Computed values

DFT-LDA predicts that Pb substituting for Y in AlB2-type YB2 (space group P6/mmm) (1 in 8) has a DOS within ~0.4 eV of EF of 0.331 states/eV per atom.
GGA-PBEsol predicts that the neutral point defect Vac_Mg in ordered Mg₀.₂₅Zn₀.₇₅Pd (space group P4/mmm, tetragonal) (32 atoms/cell) has a DOS within ~0.4 eV of EF of 0.227 states/eV per atom.
r²SCAN+SOC predicts that the point defect Si_Ge in Ti₂GeN (space group R3̄m, rhombohedral) (site fraction 1/7) has a DOS within ~0.4 eV of EF of 0.646 states/eV per atom.
r²SCAN+rVV10 predicts that the point defect Pd_Pt in Ba₆PtAs₂ (space group P1̄, triclinic) (site fraction 1/4) has a DOS within ~0.4 eV of EF of 0.647 states/eV per atom.
HSE predicts that a neutral Au vacancy in NiAuCu2Zn4 (space group R-3m) (32-atom cell) has a DOS within ~0.4 eV of EF of 0.227 states/eV per atom.
HSE03 predicts that Mg substituting for Bi in Ti6ZnBi (space group Pm-3) (1 in 4) (remark: doubtful: the average over energy may be far from the value at the Fermi level itself, and can even change the other way) has a DOS within ~0.4 eV of EF of 1.103 states/eV per atom.
r²SCAN gives the point defect Fe_Cu in WPt₉Cu₂ (space group P4/mmm, tetragonal) (site fraction 1/8) a DOS within ~0.4 eV of EF of 0.822 states/eV per atom, a DOS spin polarization near EF of -0.19 % and a max. atomic spin moment ms of 3.609 μB.
r²SCAN gives the point defect Cu_Fe in tetrataenite (NiFe) (site fraction 1/16) a DOS within ~0.4 eV of EF of 0.620 states/eV per atom, a DOS spin polarization near EF of -56.31 %, a total spin magnetic moment of the cell of 53.84 μB and a max. atomic spin moment ms of 3.032 μB.
HSE gives the neutral point defect Vac_In (next to 6 Ca and 3 Zn) in CaZnIn (space group P31m, trigonal) (27 atoms/cell) a DOS within ~0.4 eV of EF of 0.441 states/eV per atom.
r²SCAN+SOC gives Nb₅WCN₅ (space group Cm, monoclinic) a DOS within ~0.4 eV of EF of 0.203 states/eV per atom.
mBEEF predicts that the point defect Hf_Ta in TiTaMo₂ (space group P4/mmm, tetragonal) (site fraction 1/8) has a DOS within ~0.4 eV of EF of 1.230 states/eV per atom.
GGA-PBEsol predicts that RuFeAl₂ (space group Fm3̄m, cubic) has a DOS within ~0.4 eV of EF of 1.001 states/eV per atom, a DOS spin polarization near EF of -60.79 % and a max. atomic spin moment ms of 1.122 μB.